Simulation summary

Compound	System	Method	max. H restoring force [eV/Å]	Vertical rise Δz of H at maximum force [Å]	Ejection angle from the surface normal as the H clears the surface [°]	E∥ of H as it clears the surface [eV]	Total kinetic energy of the slab atoms at the moment the H comes clear [eV]	Maximum slab-atom displacement d_max as the H clears the surface [Å]
Si(111) surface capped with one H per outermost atom and then modified by adding HF at an areal density of 1.7 nm⁻²	recoil ejection of H from the surface, single trajectory, topmost H bonded to 1 surface Si atom and given 4.474 eV of kinetic energy along the outward normal, 1.15 nm² supercell, T = 0 K	r2SCAN molecular dynamics	2.81	0.98	43	0.22	0.14	0.14